Calculations on a neutral indium-site vacancy (VIn) (site 1 of 4) in In4NP2As (space group Pm) (periodic cell with 32 atoms) with r²SCAN yield a greatest distance moved by any host atom of 0.683 Å.
With mBEEF, we obtain for CdHg3Se2S2 (space group Cmm2) an enthalpy of formation of -0.31 eV/atom.
Calculations on a gallium substitutional on ruthenium (GaRu) in Ru2B3 (space group P63/mmc) (3.57% Ga doping) with r²SCAN yield a length of lattice vector a of 2.914 Å, a c-axis lattice parameter of 12.77 Å, a doped-site bond distance d_avg, averaged over the 7 nearest neighbours of 2.262 Å and a relative variation of the volume per atom of 0.370 %.
With r²SCAN, we obtain for a neutral antimony self-interstitial (Sb_i) in Ca2MgPd3Sb4 (space group P-4m2) (30-atom cell, μi = μi(pure element)) an E_f of 1.81 eV.
With SevenNet-0 (machine-learned potential), we obtain for a tellurium substitutional on antimony (TeSb) in CdSbP (space group C2) (on 1 of 8 sublattice sites) a substitution energy E_sub of -0.19 eV.
Calculations on Ca3AgAu2PSb2 (space group Amm2) with GGA-PBEsol yield an enthalpy of formation of -0.75 eV/atom.
With GGA-PBEsol, we obtain for ScCoNiGe2 (space group I-4m2) (remark: without LO-TO splitting) a highest Γ-point phonon frequency of 304 cm⁻¹.
Calculations on palladium at a substitutional site (PdW) (12-fold site) in W (space group Pm-3n) (on 1 of 32 sublattice sites) with HSE06 yield a N(E) within ~0.4 eV of EF of 0.341 states/eV per atom.
Calculations on Sr2PbSnO6 (space group P21/c) with HSE06 yield a calculated largest energy gap near the Fermi level of 2.315 eV and a calculated E_gap (HOMO-LUMO) of 2.315 eV.
Calculations on MnV4PtC2 (space group Immm) with GGA-PBEsol yield a volume per atom of 10.9 Å³/atom.
Calculations on a neutral magnesium-site vacancy (VMg) in Mg2Rh2Al (space group P4/mbm) (periodic cell with 40 atoms) with SOGGA yield a N(E) within ~0.4 eV of EF of 0.243 states/eV per atom.
Calculations on a neutral molybdenum-site vacancy (v_Mo) in NbV2Mo (space group P4/mmm) (periodic cell with 32 atoms) with r²SCAN yield a N(E) within ~0.4 eV of EF of 1.235 states/eV per atom.
Calculations on Zr2Rh2Au (space group P4/mbm) with r²SCAN+SOC yield an enthalpy of formation of -0.78 eV/atom.
With GGA-PBEsol, we obtain for BaNiSb (space group P213) a volume per atom of 26.5 Å³/atom.
With GGA-PBEsol, we obtain for BaSr (space group I41/amd) a calculated energy band gap of 0.00 eV.
Calculations on a (1 1 0)-oriented surface of Ta4Mo5 (space group I4/mmm) (13.6 Å thick) with GGA-PBEsol yield a N(E) within ~0.2 eV of EF of 0.766 states/eV per atom.